{"compound": "Sc3TlB (scandium thallium boride)", "space_group": "#166", "system": "Se at the B position (Se_B), 1/7 substitution", "method": "PET-OMat-S (machine-learned potential)", "ΔE_sub [eV]": -2.45}
{"compound": "Hf-Co-Ga compound Hf3Co2Ga4", "space_group": "#143", "system": "neutral Hf antisite on the Ga site (Hf_Ga) (12-fold site), 27 atoms per supercell", "method": "HSE06", "density of states within about 0.4 eV of the Fermi energy [states/eV per atom]": 0.327}
{"compound": "Ta-Ru-Al compound Ta2Ru3Al", "space_group": "#123", "system": "(110) slab, thickness t = 8.8 Å", "method": "optB88-vdW", "workfunction [eV]": 4.49}
{"compound": "TiRhGe", "space_group": "P63/mmc", "system": "(11-20) surface, 8.6 Å film", "method": "r2SCAN", "γ_surf [J/m²]": 1.80}